DFT results

## Sc3GaAl3 in Imm2
r2SCAN results
Ga–Al nearest-neighbor distance: 2.51 angstrom
d_NN(Al–Al): 2.59 angstrom
Sc–Al nearest-neighbor distance: 2.92 angstrom
Sc–Ga nearest-neighbor distance: 2.93 angstrom

## C8H10ClN3O in P-1, no. 2
r2SCAN+rVV10 results
H–O nearest-neighbor distance: 0.98 angstrom
H–N nearest-neighbor distance: 1.02 angstrom
C–H nearest-neighbor distance: 1.07 angstrom
C–N nearest-neighbor distance: 1.34 angstrom
d_NN(N–N): 1.34 angstrom
H–Cl nearest-neighbor distance: 2.14 angstrom

## CdAsP in I212121
r2SCAN results
As–P nearest-neighbor distance: 2.33 angstrom
Cd–P nearest-neighbor distance: 2.62 angstrom

## Sc6Pd2Zn in Immm, no. 71
r2SCAN results
Sc–Pd nearest-neighbor distance: 2.61 angstrom
Sc–Zn nearest-neighbor distance: 2.86 angstrom

## VFeB in Cmcm, no. 63
r2SCAN results
d_NN(B–B): 1.75 angstrom
V–B nearest-neighbor distance: 2.22 angstrom
Fe–B nearest-neighbor distance: 2.23 angstrom

## MgNiRhAl in F-43m, no. 216
r2SCAN results
Mg–Ni nearest-neighbor distance: 2.58 angstrom
Mg–Rh nearest-neighbor distance: 2.58 angstrom
Ni–Al nearest-neighbor distance: 2.58 angstrom

## Y2Cu2Al in P4/mbm, no. 127
r2SCAN results
d_NN(Cu–Cu): 2.51 angstrom
Y–Cu nearest-neighbor distance: 2.81 angstrom
Cu–Al nearest-neighbor distance: 2.90 angstrom

## CsCa2Cr2H11 in I4/mmm, no. 139
r2SCAN results
Cr–H nearest-neighbor distance: 1.69 angstrom
Ca–H nearest-neighbor distance: 2.41 angstrom
Cs–H nearest-neighbor distance: 2.92 angstrom

## HgGa2SeS3 in P1, no. 1
r2SCAN results
Ga–S nearest-neighbor distance: 2.29 angstrom
Ga–Se nearest-neighbor distance: 2.41 angstrom
Hg–S nearest-neighbor distance: 2.56 angstrom

## Ba6Bi3P in P21/c
r2SCAN+rVV10 results
Ba–P nearest-neighbor distance: 3.14 angstrom
Ba–Bi nearest-neighbor distance: 3.41 angstrom

## MnNiCuZn in F-43m, no. 216
r2SCAN results
Mn–Cu nearest-neighbor distance: 2.52 angstrom
Mn–Ni nearest-neighbor distance: 2.52 angstrom
Ni–Zn nearest-neighbor distance: 2.52 angstrom

## Sc4Ni3Ru in P4/mmm, no. 123
r2SCAN results
Sc–Ni nearest-neighbor distance: 2.72 angstrom
Sc–Ru nearest-neighbor distance: 2.73 angstrom